reaction Mo(PhEt)2* + O* → Mo(PhEt)* + cyclo[C(CH2CH3)(O)CHCHCHCHCH]* on Mo(110) precovered with 4.6 O per nm², 1.75 nm² cell, PhEt: ethylbenzene; r2SCAN+rVV10//rev-vdW-DF2 (remark: the same calculation in rev-vdW-DF2 missed its lab check on clean surfaces' barriers; the clean surface's value is doubtful; only an estimate, as no saddle converged; the clean surface's cell may differ in width; it binds differently on the clean surface); ΔΔE_TS (covered − clean, each vs. gas phase) 0.33 eV
breakup of surface-bound Ru(PF3) into surface-bound Ru and PF3 fragments on (0001)-oriented ruthenium predosed with phosphorus to a surface density of 5.9 atoms/nm², 1.02 nm² surface supercell; rev-vdW-DF2 (remark: this method missed its lab check on clean surfaces' barriers; the surface itself rearranges; the barrier may be too low, as DFT didn't follow the whole path; the clean surface's value is doubtful); ΔΔE_TS (covered − clean, each vs. gas phase) 0.16 eV
reaction Rh(acac)(cod)* → Rh(cyclo[CH2CH2CHCHCH2CHCHCH])(acac)* + H* on Rh(111) precovered with 5.1 H per nm², 1.57 nm² cell, acac: acetylacetonate, cod: 1,5-cyclooctadiene; rev-vdW-DF2 (remark: this method missed its lab check on clean surfaces' barriers; it binds differently on the clean surface); ΔΔE_TS (covered − clean, each vs. gas phase) 0.21 eV
the reaction Al(CH3)3* → Al(CH3)2* + CH3* on Al/Ni-terminated NiAl(110) precovered with 1.8 (Cp) per nm², 1.64 nm² cell; r2SCAN+rVV10//rev-vdW-DF2 (remark: the same calculation in rev-vdW-DF2 missed its lab check on clean surfaces' barriers; the clean surface's cell may differ in width; the top lies below the separated reactants or products); ΔΔE_TS (covered − clean, each vs. gas phase) 0.17 eV
H2(ads) → 2 H(ads) on Ir(111) covered with 2.9 CH2CHCH2 nm⁻², 1.03 nm² surface supercell; rev-vdW-DF2 (remark: this method missed its lab check on clean surfaces' barriers; the saddle is mainly another motion than the bond's breaking; the clean surface's value is doubtful); ΔΔE_TS (covered − clean, each vs. gas phase) 0.04 eV